Simulation summary

hexagonal W2GaC (tungsten gallium carbide) (space group P6_3/mmc, no. 194), 4.5 GPa; DFT (r2SCAN); lowest ω_opt(Γ) (< 0 if imaginary) 62.16 1/cm